Calculated properties

When a defect pair of yttrium substituting for aluminum and yttrium substituting for aluminum in alpha-Al2O3 (R-3c) (charge +2, spin 1, about C1 symmetry, nucleus: O with 3 Al at 1.87 to 2.02 Å, with the most spin) is calculated with r2SCAN on HSE06 geometries (remark: in a test radical the isotropic part was over 25% off the all-electron value), the ¹⁷O Fermi contact term is -38.2 MHz and the ¹⁷O dipolar hyperfine coupling T (A∥ = a_iso + 2T) is -47.3 MHz.